First-principles data

Task: estimate the r2SCAN+rVV10 result for RbSb3Se5 [P21/c, no. 14] (remark: without LO-TO splitting).
Answer: highest phonon wavenumber at q = 0 (without LO–TO splitting) 228 cm^-1